According to r2SCAN+rVV10, KBa₂AlTe₄ (Pnma, No. 62) has a magnetic moment of 0.00 Bohr magnetons per atom. According to G0W0@r2SCAN, ZrSnGe₂Se₆ (P312, No. 149) (start: r²SCAN, carriers: holes) has a single-shot GW effective mass of holes in the lightest direction of 0.44 m₀, a one-shot GW effective mass of holes in the heaviest direction of 0.86 m₀, an assured valence-band density of states effective mass in the G0W0 approximation of 1.96 m₀, a Nv*K* (holes, G_0W_0) of 7.2 and an assured Fermi surface complexity factor for holes from G0W0 of 7.2. At the TASK level, SrSe₂ (P6₃/mmc, No. 194) shows a calculated difference between the minimum direct gap and the fundamental gap with the TASK functional of 0.00 eV. At the r²SCAN level, Si2O3Br2 (R3) shows a magnetic moment of 0.00 Bohr magnetons per atom. At the r2SCAN+rVV10 level, Ba₅O₄ (Immm, No. 71) shows a bulk modulus of 50 GPa. According to r2SCAN+rVV10, AlGeTe (R-3m, No. 166) has a bulk modulus of 32 GPa. According to r²SCAN, ScMg7N2 (P-3m1) has a shear modulus of 38 GPa and a Young's modulus of elasticity of 94 GPa. At the r²SCAN level, NaSrCaGeN3 (C2/c) shows a shear modulus of 30 GPa and a Young's modulus of elasticity of 80 GPa.